Mg3MnTe4 (magnesium manganese telluride) (space group No. 31) by r2SCAN+rVV10 → V_zz(Mn) 0.053 ×10²¹ V/m², manganese electric field gradient (EFG) asymmetry parameter 0.20, magnitude of C_Q(Mn) 0.419 MHz, highest zero-field quadrupole resonance frequency of the Mn nuclei 0.125 MHz
C30H30N8O6 (space group P-1) by r2SCAN with spin–orbit coupling → r²SCAN bandgap including SOC 2.77 eV
In5Sb (space group Amm2) by r²SCAN → calculated energy band gap 0.00 eV
Sc4InSnN2 (space group P-6m2) by r²SCAN → partial DOS of Sc 3d states at E_F per eV and Sc atom 0.72, partial DOS of In 5s states at E_F per eV and In atom 0.040, partial DOS of In 5p states at E_F per eV and In atom 0.28, partial DOS of Sn 5s states at E_F per eV and Sn atom 0.019, partial DOS of Sn 5p states at E_F per eV and Sn atom 0.15, partial DOS of N 2p states at E_F per eV and N atom 0.028
La3PtTe2 (lanthanum platinum telluride) (space group No. 139) by r2SCAN+rVV10 → average Bader volume per La atom 23.8 Å³, average Bader volume per Pt atom 37.7 Å³, average Bader volume per Te atom 41.7 Å³
Ca3Cr2O8 (calcium chromium oxide) (space group No. 5) by r2SCAN with spin–orbit coupling → μ_orb of Cr (spins ∥ b) -0.014 μB, m_L(Cr) with the spin axis along [0.01 0 1] -0.012 μB
Sc3Se4 (scandium selenide) (space group No. 166) by r2SCAN+rVV10 → L* value 59, a* value 2, colour coordinate b* -7, CIELAB chroma 7
MgO8RaSi2Sr2 (space group No. 164) by r2SCAN shifted to the HSE06 gap → RI (long-wavelength limit) 1.75, ion-clamped dielectric constant 3.07, refractive index at a wavelength of 589 nm 1.77, static electronic birefringence 0.031, birefringence value (Δn) at λ = 589 nm 0.032, reciprocal dispersive power 63